First-principles data

Q: What does r2SCAN meta-GGA give for an O atom (bonded to 1 In and 2 Zn; 3.96 Å from the defect) at interstitial H (charge -1; as a hydroxyl; nearest metals Zn at 2.4 Å, Zn at 2.5 Å, Zn at 2.6 Å, In at 3.1 Å and Ga at 3.3 Å) in amorphous InGaZnO4 of low density (5.24 g/cm³) (remark: not checked against measurements; a learned potential made the glass; metals trap two of the electrons, and in HSE06 such forms are almost never as stable as charge +1; includes a lasting rearrangement of the glass; without the cell's charged background, about 0.2 eV higher per unit of positive charge; with the core hole its sign may differ)?
A: The O 1s XPS binding energy shift (initial-state approximation) referenced to the mean of all O sites in the defect-free film is -0.78 eV and the O 1s binding energy shift without final-state effects, relative to the same atom in the absence of the defect is 0.16 eV.